Simulation summary

## 4H-SiC, N interstitial complexed with a H interstitial, overall spin moment 1 μB when the defect charge is +1, 0 μB when it is 0
HSE06 results
transition level above valence band (+1/0): 0.62 eV
transition level below conduction band (+1/0): 2.52 eV

## HfO2 in Pca21, interstitial H next to interstitial O, in its lowest form at each charge
DD-r2SCAN results
remark: not checked against measurements
transition level above valence band (-1/-3): 4.70 eV
pressure coefficient of the transition level's height above the valence band (-1/-3): 6 meV/GPa
pressure coefficient of the transition level's depth below the conduction band (-1/-3): 5 meV/GPa

## α-Al2O3 in R-3c, O vacancy complexed with a Si-on-Al substitution, lowest-energy configuration for each charge state
r2SCAN results
remark: not checked against measurements
transition level above valence band (-1/-2): 6.02 eV
pressure coefficient of the transition level's height above the valence band (-1/-2): 33 meV/GPa
pressure coefficient of the transition level's depth below the conduction band (-1/-2): 17 meV/GPa

## InAl7N8 in Cm, Ni on Al's site, an ordered alloy, on the 2a site with 4 N neighbours at a mean 1.91 Å
r2SCAN with HSE06 band edges results
remark: less sure for a partly filled d or f shell; the host's gap may be too narrow; this method missed its lab check
transition level above valence band (+1/0): 0.68 eV
transition level below conduction band (+1/0): 3.85 eV
transition level above valence band (0/-1): 2.33 eV
transition level below conduction band (0/-1): 2.21 eV

## W monovacancy in 2% biaxially tensile-strained freestanding single-layer 2H-WS2
dielectric-dependent range-separated hybrid r2SCAN results
remark: a charge is only barely stable; such values missed their lab check
transition level above valence band (+1/0): 0.05 eV
transition level below conduction band (+1/0): 2.37 eV
transition level relative to the vacuum level (+1/0): -6.27 eV

## cubic AlSb, Zn interstitial
HSE06 results
remark: a lower state may be missing; spin-orbit coupling matters here, and is left out; this method missed its lab check
transition level above valence band (+1/0): 0.62 eV
transition level below conduction band (+1/0): 1.14 eV

## β-Si3N4, vanadium-on-Si substitution
DD-RSH-CAM results
remark: less sure for a partly filled d or f shell; this method missed its lab check
transition level above valence band (+1/0): 1.19 eV
transition level below conduction band (+1/0): 5.69 eV
transition level above valence band (0/-1): 2.79 eV
transition level below conduction band (0/-1): 4.09 eV
transition level above valence band (-1/-2): 5.73 eV
transition level below conduction band (-1/-2): 1.15 eV

## orthorhombic Si2CN4 in Aea2, Al-on-Si substitution
HSE06 results
remark: a lower state may be missing; the host's gap may be too narrow; not checked against measurements
transition level above valence band (0/-1): 0.63 eV
transition level below conduction band (0/-1): 5.19 eV

## CuAu-I ordered InGaAs2 in P-4m2, vacancy of Ga, an ordered alloy, in its lowest form at each charge
HSE06 results
remark: not checked against measurements
transition level above valence band (-2/-3): 0.53 eV
pressure coefficient of the transition level's height above the valence band (-2/-3): -8 meV/GPa
pressure coefficient of the transition level's depth below the conduction band (-2/-3): 112 meV/GPa

## S-site Ge in free-standing 1T-SnS2 single layer
r2SCAN+rVV10 with spin–orbit coupling results
remark: such values missed their lab check
transition level above valence band (-1/-2): 2.33 eV
transition level below conduction band (-1/-2): -0.38 eV
transition level relative to the vacuum level (-1/-2): -4.78 eV

## zincblende ZnSe in F-43m, Ni interstitial
HSE06 results
remark: a lower state may be missing; less sure for a partly filled d or f shell; a charge may not be stable; the host's gap may be too narrow; this method missed its lab check
transition level above valence band (+2/+1): 0.26 eV
transition level below conduction band (+2/+1): 2.16 eV

## cuprite (Cu2O), In-on-Cu substitution
r2SCAN with HSE06 band edges results
remark: spin-orbit coupling matters here, and is left out
transition level above valence band (+1/0): 0.75 eV
transition level below conduction band (+1/0): 1.28 eV

## rutile GeO2 in P42/mnm, As on O's site
G0W0@r2SCAN + r2SCAN relaxation energies results
remark: the host's gap may be too narrow; the carriers probably lie mostly on the host's atoms; not converged with the cell's size; not checked against measurements
transition level above valence band (+1/0): 2.97 eV
transition level above valence band (0/-1): 3.85 eV

## A-La2O3, F interstitial
r2SCAN with HSE06 band edges results
remark: a lower state may be missing; r2SCAN misplaces the host's 4f levels; the host's gap may be too narrow; the carriers probably lie mostly on the host's atoms; the guest may have taken a host atom's site
transition level above valence band (+1/-1): 1.47 eV
transition level below conduction band (+1/-1): 3.82 eV

## α-GeTe, Cl-on-Te substitution
DD-RSH-CAM + a hydrogenic model with r2SCAN's band mass results
remark: spin-orbit coupling matters here, and is left out; this method missed its lab check
transition level above valence band (+1/0): 0.55 eV
transition level below conduction band (+1/0): 0.00 eV

## wurtzite AlN in P63mc, Er-on-Al substitution
r2SCAN with HSE06 band edges + a polaron self-interaction correction results
remark: the host's gap may be too narrow; 4f levels left out
transition level above valence band (+1/0): 0.44 eV
transition level below conduction band (+1/0): 5.16 eV

## diamond cubic Si in Fd-3m, B interstitial, overall spin moment 0 μB when the defect charge is +1, 1 μB when it is 0
HISS results
remark: one charge is never the lowest (negative U); this method missed its lab check
transition level above valence band (+1/0): 1.10 eV
transition level below conduction band (+1/0): 0.32 eV
observed: Si (Fd-3m): defect level below the conduction band 0.15 eV (single crystal, for B, donor, interstitial, approximate, EPR thermal decay), defect level below the conduction band 0.13 eV (for B, interstitial B, single donor (0/+), negative-U)

## S monovacancy in 2% biaxially tensile-strained freestanding single-layer 2H-MoS2
r2SCAN+rVV10 results
remark: such values missed their lab check
transition level above valence band (0/-1): 1.23 eV
transition level below conduction band (0/-1): 0.06 eV
transition level relative to the vacuum level (0/-1): -4.79 eV

## beta-Ga2O3 in C2/m, P-on-O substitution, lowest-energy configuration for each charge state
r2SCAN results
remark: its two charges lie on unlike sites or axes; not checked against measurements
transition level above valence band (+1/-1): 2.24 eV
pressure coefficient of the transition level's height above the valence band (+1/-1): -1 meV/GPa
pressure coefficient of the transition level's depth below the conduction band (+1/-1): 46 meV/GPa

## C in Fd-3m, Al on C's site next to B on C's site, in its lowest form at each charge
DD-r2SCAN results
transition level above valence band (0/-1): 2.28 eV
pressure coefficient of the transition level's height above the valence band (0/-1): 5 meV/GPa
pressure coefficient of the transition level's depth below the conduction band (0/-1): 1 meV/GPa

## substitutional O at an inner N site in a freestanding MoSi2N4 monolayer
r2SCAN+rVV10 results
remark: a shallow level, mostly set by the cell's size; depends on the cell's size; such values missed their lab check
transition level above valence band (+1/0): 1.48 eV
transition level below conduction band (+1/0): 0.42 eV
transition level relative to the vacuum level (+1/0): -3.99 eV

## α-quartz SiO2, Be-on-Si substitution, overall spin moment 1 μB when the defect charge is -1, 0 μB when it is -2
DD-r2SCAN results
transition level above valence band (-1/-2): 5.23 eV
transition level below conduction band (-1/-2): 5.35 eV

## wurtzite ZnO in P63mc, N on O's site next to a vacancy of O, in its lowest form at each charge
HSE06 results
remark: its two charges lie on unlike sites or axes; not checked against measurements
transition level above valence band (+1/-1): 2.19 eV
pressure coefficient of the transition level's height above the valence band (+1/-1): -59 meV/GPa
pressure coefficient of the transition level's depth below the conduction band (+1/-1): 75 meV/GPa

## free-standing 2H-WSe2 monolayer containing Co_W beside V_Se
r2SCAN+rVV10 results
remark: such values missed their lab check
transition level above valence band (+1/0): 0.19 eV
transition level below conduction band (+1/0): 1.51 eV
transition level relative to the vacuum level (+1/0): -5.15 eV
transition level above valence band (0/-1): 1.11 eV
transition level below conduction band (0/-1): 0.59 eV
transition level relative to the vacuum level (0/-1): -4.24 eV